Simulation summary

* Ir2Nb3Ti3 [R32, No. 155], neutral iridium-on-titanium antisite (IrTi), 32-atom cell: r2SCAN DOS within ~0.4 eV of EF 0.756 states/eV per atom
* Nb4TaSe2S2 [C2/m, No. 12], neutral selenium vacancy defect (VSe), 27-atom cell: HSE06 DOS within ~0.4 eV of EF 0.444 states/eV per atom
* W6Ti (11-20) [R-3, No. 148], 11.8 Å film: r2SCAN mean nearest-neighbour distance 2.630 Å, slab thickness between the outermost nuclei 10.62 Å, shortest interatomic distance 2.534 Å
* HgPb7Te8 [Pmmm, No. 47], antimony at the lead position (SbPb) (site 2 of 4), 1 in 14: HSE06 calculated E_gap (HOMO-LUMO) 0.000 eV
* PbSr3Te4 [P4/mmm, No. 123]: DD-PBE0 calculated maximum gap around the Fermi energy 1.909 eV, calculated E_gap (HOMO-LUMO) 1.909 eV
* Zr2Ru3PdSi3 [Amm2]: r²SCAN-L (remark: doubtful: it includes the strain energy of another functional's geometry) formation energy from the elements -0.70 eV atom⁻¹
* monoclinic zirconium dioxide, germanium at the oxygen position (GeO) (3-fold site), 1 in 16: PBEsol substitution energy 9.18 eV
* PdMn2Sc3Ge3 (010) [Amm2, No. 38], 11.3 Å film: HSE03 (remark: not the ground state; doubtful) electron work function 3.49 eV